Task: estimate the spin-polarized r²SCAN+rVV10 on geometries relaxed without spin result for a ferroelectric o-phase (Pca21) Hf₀.₅Zr₀.₅O₂ (001) layer between two grounded Ti-terminated TiN (111) contacts (t = 8 cation layers, ordered alloy, B1 TiN strain-matched to the film, abrupt monodomain model, P = 0 for cubic fluorite, 1/2 excess O per outermost cation at the top interface, P pointing from top to bottom) (remark: not checked against measurements; the film became distorted at an interface; the reference film became distorted at an interface; includes any change in the interface's reconstruction).
Answer: uncorrected oxygen incorporation energy at the stoichiometric interface with respect to O₂ at 0 K -5.72 eV per O added